Compound, Symmetry, Theory, Result
MnPdO6, No. 1, r²SCAN+rVV10, first-neighbor distance r(Mn–O) 1.66 Å; first-neighbor distance r(Pd–O) 1.91 Å
CmSbS, No. 129, r2SCAN meta-GGA, shortest Cm–S bond length 2.80 Å; first-neighbor distance r(Sb–Sb) 2.91 Å
C14H18Br2N2Pd, P-1, r²SCAN+rVV10, first-neighbor distance r(H–C) 1.08 Å; first-neighbor distance r(N–C) 1.35 Å; first-neighbor distance r(N–Pd) 2.04 Å; first-neighbor distance r(Pd–Br) 2.47 Å
ZrFe2Al5, No. 67, r2SCAN meta-GGA, first-neighbor distance r(Fe–Al) 2.48 Å; first-neighbor distance r(Zr–Al) 2.79 Å
Yb(IO3)3, P21/c, r2SCAN meta-GGA, first-neighbor distance r(I–O) 1.79 Å; first-neighbor distance r(Yb–O) 2.21 Å
Tl3OsBr2Cl6, No. 12, r²SCAN+rVV10, first-neighbor distance r(Os–Cl) 2.30 Å; first-neighbor distance r(Tl–Cl) 3.11 Å; first-neighbor distance r(Tl–Br) 3.15 Å
Zr3PdC, No. 63, r2SCAN meta-GGA, first-neighbor distance r(Zr–C) 2.30 Å; first-neighbor distance r(Zr–Pd) 2.80 Å
Cs4(O2)F3, No. 15, r²SCAN+rVV10, first-neighbor distance r(O–O) 1.33 Å; first-neighbor distance r(Cs–F) 2.88 Å
Mn3SnO8, P2, r²SCAN+U, first-neighbor distance r(Mn–O) 1.86 Å; first-neighbor distance r(Sn–O) 2.02 Å
Cu3MnO6, No. 65, r²SCAN+U, first-neighbor distance r(Cu–O) 1.80 Å; first-neighbor distance r(Mn–O) 1.96 Å
CaNiAs2, No. 129, r2SCAN meta-GGA, first-neighbor distance r(Ni–As) 2.33 Å; first-neighbor distance r(As–As) 2.79 Å; first-neighbor distance r(Ca–As) 3.06 Å
BaBeUN3, No. 11, r2SCAN meta-GGA, first-neighbor distance r(Be–N) 1.67 Å; first-neighbor distance r(U–N) 2.21 Å; first-neighbor distance r(Ba–N) 2.87 Å
Ba3PdCu, P21/m, r2SCAN meta-GGA, first-neighbor distance r(Cu–Cu) 2.48 Å; first-neighbor distance r(Ba–Cu) 3.21 Å; first-neighbor distance r(Ba–Pd) 3.26 Å
La2AuZn7, No. 115, r2SCAN meta-GGA, first-neighbor distance r(Zn–Zn) 2.46 Å; first-neighbor distance r(Au–Zn) 2.59 Å; first-neighbor distance r(La–Zn) 3.33 Å
SrNi5Sn2, No. 71, r2SCAN meta-GGA, first-neighbor distance r(Ni–Ni) 2.36 Å; first-neighbor distance r(Ni–Sn) 2.50 Å; first-neighbor distance r(Sr–Ni) 3.14 Å
UNF, No. 129, r2SCAN meta-GGA, first-neighbor distance r(U–N) 2.28 Å; first-neighbor distance r(U–F) 2.60 Å
Rb2MoIBr5, No. 107, r²SCAN+U+rVV10, first-neighbor distance r(Mo–Br) 2.54 Å; first-neighbor distance r(Mo–I) 2.79 Å; first-neighbor distance r(Rb–I) 3.68 Å
Sc6Ge2PS3, No. 12, r2SCAN meta-GGA, first-neighbor distance r(Sc–P) 2.63 Å; first-neighbor distance r(Sc–Ge) 2.65 Å; first-neighbor distance r(Sc–S) 2.66 Å
Ba4ZnAl3, No. 25, r2SCAN meta-GGA, first-neighbor distance r(Zn–Al) 2.52 Å; first-neighbor distance r(Al–Al) 2.61 Å; first-neighbor distance r(Ba–Zn) 3.44 Å; first-neighbor distance r(Ba–Al) 3.46 Å
Cs2HgCdBr6, No. 14, r²SCAN+rVV10, first-neighbor distance r(Hg–Br) 2.69 Å; first-neighbor distance r(Cd–Br) 2.71 Å; first-neighbor distance r(Cs–Br) 3.71 Å
LiTlUS3, No. 63, r2SCAN meta-GGA, first-neighbor distance r(Li–S) 2.39 Å; first-neighbor distance r(U–S) 2.71 Å; first-neighbor distance r(Tl–S) 3.18 Å
NbV2WMo5, Cmc21, r2SCAN meta-GGA, first-neighbor distance r(V–W) 2.66 Å; first-neighbor distance r(V–Mo) 2.68 Å; first-neighbor distance r(Mo–Mo) 2.69 Å; first-neighbor distance r(W–Mo) 2.70 Å; first-neighbor distance r(Nb–V) 2.72 Å
ScMgPdPt, No. 216, r2SCAN meta-GGA, first-neighbor distance r(Mg–Pd) 2.79 Å; first-neighbor distance r(Sc–Pd) 2.79 Å; first-neighbor distance r(Sc–Pt) 2.79 Å
Gd2H4S, No. 166, r2SCAN meta-GGA, first-neighbor distance r(Gd–H) 2.19 Å; first-neighbor distance r(Gd–S) 2.87 Å